Computed values

With PET-OMat-S (machine-learned potential), we obtain for the (001) surface of NpS2 in P4/nmm (22.4 Å film) a specific surface energy of 0.52 J m⁻².
With HSE06 hybrid DFT, we obtain for a (010) slab of MgHg$_{2}$SeTe$_{2}$ in Cm (film thickness 9.0 Å) a computed minimum direct band gap of 1.897 eV.
With PBEsol+D3, we obtain for the K-Cd-Pb-Sn compound K$_{4}$Cd$_{2}$PbSn in Amm2 (remark: doubtful: it includes the strain energy of another functional's geometry) a heat of formation of -0.18 eV/atom.
With DFT (PBEsol), we obtain for AuRhO2 in P63/mmc a C$_{13}$ of 165.3 GPa, a C$_{33}$ of 377.1 GPa, a C$_{44}$ of 32.57 GPa, an isotropic Poisson ratio (VRH) of 0.381, an aggregate compressional wave velocity V$_{P}$ of 4.844 km/s and a v$_{t}$ (polycrystal) of 2.127 km/s.
With DFT (PBEsol), we obtain for SrScAgSSe$_{2}$ in Cmcm a cell length a of 3.995 Å, a b of 13.26 Å and a length of lattice vector c of 9.997 Å.
With r2SCAN meta-GGA, we obtain for a (110) slab of Nb-Rh-Co-Ga compound NbRhCoGa in F$\bar{4}$3m (film thickness 6.4 Å) (remark: doubtful: it includes the strain energy of another functional's geometry) a specific surface energy of 2.18 J m⁻².
With HSE06 hybrid DFT, we obtain for a lead-on-gallium substitution (site 2 of 3) in indium gallium aluminum phosphide (In$_{2}$Ga$_{3}$AlP$_{6}$) in Pm (1-in-6 replacement) a computed gap between the highest occupied and lowest unoccupied levels of 0.000 eV.
Calculations on a (10$\bar{1}$0)-oriented film of Ta-W-Mo compound Ta$_{2}$W$_{9}$Mo (thickness ≈ 8 Å, indexed as {211} in the underlying cubic cell) with HSE06 hybrid DFT yield a computed band gap E$_{g}$ of 0.00 eV.
With HSE06+D3(BJ), we obtain for monoclinic HfS₂Se₂Ta in No. 8 an electronic density of states near the Fermi level (within about 0.4 eV) of 0.260 states/eV per atom.
With mBEEF, we obtain for a hafnium-on-yttrium substitution in Y-Sc-Pd-In compound YSc$_{2}$Pd$_{4}$In in R$\bar{3}$m (1-in-4 replacement) a ΔE$_{sub}$ of 0.03 eV.
Calculations on rubidium palladium oxide (Rb$_{2}$PdO$_{2}$) in Cmc2$_{1}$ with DFT (PBEsol) yield a v$_{t}$ (polycrystal) of 1.742 km/s and a Debye temperature from elastic constants of 223.0 K.
Calculations on titanium manganese oxide (TiMnO$_{4}$) in I$\bar{4}$m2 with DFT (PBEsol) yield a net magnetic moment μ of 0.50 μB/atom.
Calculations on Rb2CuAuO4 in Amm2 with r2SCAN meta-GGA (remark: doubtful: two programs disagree under PBEsol) yield a computed band gap E$_{g}$ of 0.88 eV.
With PET-OMAD-S (machine-learned potential), we obtain for the La-Ag-Cu compound La$_{4}$Ag$_{3}$Cu in P4/mmm a volume of 25.6 Å³ per atom.
With DFT (PBEsol), we obtain for sodium neodymium selenide (NaNdSe$_{2}$) in R$\bar{3}$m a net magnetic moment μ of 0.75 μB/atom.
With DFT-LDA, we obtain for the (110) surface of AgIn4 in I4/mmm (9.3 Å film) (remark: doubtful) an electronic density of states near the Fermi level (within about 0.2 eV) of 0.485 states/eV per atom.
Calculations on a nanosheet of Au$_{2}$BrI in P4$_{2}$cm (1 layer thick) with HSE06+D3(BJ) yield a computed band gap E$_{g}$ of 2.76 eV.
With r²SCAN+D3(BJ)-ATM, we obtain for the (10-10) surface of Sc2Zr3N4 in P-3m1 (11.1 Å film) an electronic density of states near the Fermi level (within about 0.2 eV) of 0.441 states/eV per atom.
Calculations on Hf substituting for Sr in SrZn4Ge3 in P4/mmm (12.5% Hf) with optB88-vdW yield an electronic density of states near the Fermi level (within about 0.4 eV) of 0.239 states/eV per atom.
With r²SCAN+rVV10, we obtain for an yttrium-on-tin substitution in Mn-Sn compound MnSn$_{2}$ in I4/mcm (1-in-16 replacement) an electronic density of states near the Fermi level (within about 0.4 eV) of 0.579 states/eV per atom, a spin polarization around the Fermi energy of -30.70 %, a M$_{tot}$ per cell of 27 Bohr magnetons and a maximum site-projected spin moment of 3.751 Bohr magnetons.
With r2SCAN meta-GGA, we obtain for Nb substituting for Sn in LiNbO3-type ZnSnO3 in R3c (25% Nb) (remark: doubtful: the moment doesn't fit the electron count, so bands are partly filled on this k-mesh) a computed max. energy gap near E$_{F}$ of 2.539 eV and a computed gap between the highest occupied and lowest unoccupied levels of 0.000 eV. In the lab, undoped ZnSnO3 (R3c) shows a band gap of 3.4 eV.
With N12, we obtain for Ti3Nb2C4 in C2/m an electronic density of states near the Fermi level (within about 0.2 eV) of 0.369 states/eV per atom.
With HSE06 hybrid DFT, we obtain for a (10$\bar{1}$0) slab of C14 NbMn$_{2}$ (film thickness 12.4 Å) a computed band gap E$_{g}$ of 0.00 eV.
Calculations on the (10-10) surface of CsH in P63/mmc (14.9 Å film) with HSE06 hybrid DFT yield an IP of 2.73 eV.